DFT results

Calculations on antipolar o-HfO₂ (Pbca) with 3.12% of cation sites occupied by Si and 3.12% by Ti (fully relaxed, single Hf₃₀SiTiO₆₄ SQS) with HSE06 on r²SCAN+rVV10 geometries (remark: not checked against measurements) yield an energy relative to the polar Pca21 phase of 5.2 meV per formula unit. With PBEsol, we obtain for monoclinic ZrO₂, space group P21/c, with Sc on 12.5% and Mo on 6.25% of cation sites (fully relaxed, single Zr₂₆Sc₄Mo₂O₆₄ SQS) (remark: not checked against measurements) an energy relative to the polar Pca21 phase of -55.1 meV per formula unit. Calculations on orthorhombic antipolar Hf₀.₅Zr₀.₅O₂ (space group No. 61, Pbca) containing thulium on 18.8% of its cation sites and charge-balancing oxygen vacancies on 4.69% of its O sites (fully relaxed, single Hf₁₃Zr₁₃Tm₆O₆₁ SQS) with HSE06 on r²SCAN+rVV10 geometries (remark: not checked against measurements; the polar phase is strongly distorted; a more distorted form of the stress-free antipolar phase is lower) yield an energy relative to the polar Pca21 phase of 2.3 meV per formula unit. With PBEsol, we obtain for (Al, Ti)-codoped Hf₀.₅Zr₀.₅O₂ in the antipolar Pbca structure (6.25% and 3.12% cation substitution, respectively, with compensating vacancies at 1.56% of O sites) (fully relaxed, single Zr₁₅Hf₁₄Al₂TiO₆₃ SQS) (remark: not checked against measurements) an energy relative to the polar Pca21 phase of -2.1 meV per formula unit. Calculations on O-deficient, Al-doped monoclinic Hf₀.₇₅Zr₀.₂₅O₂ (P21/c), 12.5% of cation sites holding Al and 3.12% of O sites empty for charge neutrality (fully relaxed, single Hf₂₁Zr₇Al₄O₆₂ SQS) with PBEsol (remark: not checked against measurements) yield an energy relative to the polar Pca21 phase of -61.4 meV per formula unit. With PBEsol, we obtain for (Mg, W)-codoped t-ZrO₂ (P42/nmc) with dopants on 3.12% and 3.12% of cation sites, respectively (fully relaxed, single Zr₃₀MgWO₆₄ SQS) (remark: the same calculation in r2SCAN+rVV10 missed its lab check) an energy relative to the polar Pca21 phase of 17.3 meV per formula unit. With LDA, we obtain for Ca-doped tetragonal (P42/nmc) Hf₀.₂₅Zr₀.₇₅O₂ with Ca on 3.12% of cation sites and compensating vacancies on 1.56% of O sites (fully relaxed, single Zr₂₄Hf₇CaO₆₃ SQS) (remark: the same calculation in r2SCAN+rVV10 missed its lab check) an energy relative to the polar Pca21 phase of 7.2 meV per formula unit. Calculations on (Sr, W)-codoped t-Hf₀.₅Zr₀.₅O₂ (P42/nmc) with dopants on 6.25% and 6.25% of cation sites, respectively (fully relaxed, single Hf₁₄Zr₁₄Sr₂W₂O₆₄ SQS) with r²SCAN (remark: the same calculation in r2SCAN+rVV10 missed its lab check; the tetragonal cell is distorted, and is tetragonal only on average) yield an energy relative to the polar Pca21 phase of -9.9 meV per formula unit. Calculations on antipolar orthorhombic (Pbca) Hf0.5Zr0.5O2 with Mg on 3.12% of the cation sites, compensating vacancies on 1.56% of the O sites and uncompensated vacancies on 1.56% of the O sites (stress-free, one quasi-random Zr16Hf15MgO62 cell) with r²SCAN+rVV10 (remark: not checked against measurements) yield an energy relative to the polar Pca21 phase of -10.4 meV per formula unit. Calculations on monoclinic HfO₂, space group P21/c, with Sc on 6.25% and V on 6.25% of cation sites (fully relaxed, single Hf₂₈Sc₂V₂O₆₄ SQS) with LDA (remark: not checked against measurements) yield an energy relative to the polar Pca21 phase of -48.8 meV per formula unit. Calculations on monoclinic HfO₂, space group P21/c, with Ca on 6.25% and Nb on 12.5% of cation sites (fully relaxed, single Hf₂₆Nb₄Ca₂O₆₄ SQS) with r²SCAN (remark: not checked against measurements) yield an energy relative to the polar Pca21 phase of -74.9 meV per formula unit. Calculations on orthorhombic antipolar Hf₀.₂₅Zr₀.₇₅O₂ (space group No. 61, Pbca) containing magnesium on 6.25% of its cation sites and charge-balancing oxygen vacancies on 3.12% of its O sites (fully relaxed, single Zr₂₃Hf₇Mg₂O₆₂ SQS) with PBEsol (remark: not checked against measurements) yield an energy relative to the polar Pca21 phase of -9.3 meV per formula unit. Calculations on monoclinic ZrO₂, space group P21/c, with Y on 6.25% and W on 3.12% of cation sites (fully relaxed, single Zr₂₉Y₂WO₆₄ SQS) with r²SCAN (remark: not checked against measurements) yield an energy relative to the polar Pca21 phase of -42.2 meV per formula unit. With LDA, we obtain for (Al, P)-codoped t-HfO₂ (P42/nmc) with dopants on 3.12% and 3.12% of cation sites, respectively (fully relaxed, single Hf₃₀AlPO₆₄ SQS) (remark: the same calculation in r2SCAN+rVV10 missed its lab check; a more distorted form of the stress-free polar phase is lower; the tetragonal cell is distorted, and is tetragonal only on average) an energy relative to the polar Pca21 phase of -26.0 meV per formula unit. With LDA, we obtain for monoclinic (P21/c) Hf0.25Zr0.75O2 with Sc on 12.5% of the cation sites and compensating vacancies on 3.12% of the O sites (stress-free, one quasi-random Zr21Hf7Sc4O62 cell) (remark: not checked against measurements) an energy relative to the polar Pca21 phase of -32.4 meV per formula unit. Calculations on monoclinic (P21/c) Hf0.5Zr0.5O2 with Y on 3.12% of the cation sites and H on 1.56% of the anion sites (stress-free, one quasi-random Zr16Hf15YO63H cell) with r²SCAN (remark: not checked against measurements) yield an energy relative to the polar Pca21 phase of -52.0 meV per formula unit.